Simulation summary

r2SCAN+rVV10 gives Si₃S₄ in C2 a formation energy of -0.61 eV per atom. r2SCAN+rVV10 gives Sc₂O₂(SeO₃) in P2₁/c a volume of 13.3 Å³ per atom. r2SCAN+rVV10 gives the (112) surface plane of ZrNbFe₄Sn₂ in P4/mmm a workfunction of 4.46 eV. r2SCAN, with a core hole predicts that MgB2C6 in P21/c (element: C) has a mean C 1s BE (with core hole) of 283.15 eV and a ΔEB of C 1s (max − min over sites) of 1.69 eV. r2SCAN+DMFT at 600 K with a fixed double counting predicts that TaV₄Mn in F4̄3m (double counting: fixed, bands: r2scan, kelvin: 600) has a DMFT magnetic-ion character of the band-edge states (lesser of the two edge values, 0 if there is no gap or a broad band defines it) of 0.00 %. DFT-PBEsol gives Cu₅Ga₃ in Pmm2 a bulk modulus B of 135 GPa. DFT-r2SCAN predicts that Ti5Co8Cu2In5 in I4/m has a volume of 14.3 Å³ per atom. r2SCAN+rVV10 gives Sn3NbTe5 in Amm2 a volume of 30.4 Å³ per atom.